{"compound": "Nb5W4Al", "space_group": "P4/mmm", "method": "DFT-r2SCAN", "C11 [GPa]": 350, "C12 [GPa]": 166, "C13 [GPa]": 148, "C33 [GPa]": 341, "C44 [GPa]": 67.3, "C66 [GPa]": 73.2}